First-principles data

ZrTa2C3 (zirconium tantalum carbide) in P-3m1, (10-10) surface plane, 8.3 Å thin film / PET-OMat-S (machine-learned potential) / surface formation energy 3.34 J/m2
Li5AlO4 in Pmmn, (010) surface, 9.6 Å film / PBE0@PBE / calculated E_gap 5.35 eV
C1 Nb2 O1 in R-3m, (10-10) surface plane, 5.5 Å thin film / MACE-MPA-0 (machine-learned potential) / surface formation energy 1.95 J/m2
thallium lead triiodide in Cmcm, (110) surface plane, 4.4 Å thin film / PBEsol / surface formation energy 0.24 J/m2